First-principles data

O substituting for N near the Si3N4/GaN interfaces on both polar faces, Si3N4/GaN interface 1, gallium-polar (0001) orientation of the GaN, 1.4 Å into the GaN by HISS (remark: one site in one model; shallow levels aren't counted) -> equilibrium defect charge state across the full band gap of GaN 1 e
O vacancy with added NH near the interface of Al2O3 on GaN(0001), 0.8 Å deep in a-Al2O3 on Ga-face GaN (0001), interface 1 by r2SCAN meta-GGA (remark: one site in one model; shallow levels aren't counted) -> equilibrium defect charge state across the full band gap of GaN 0.00 e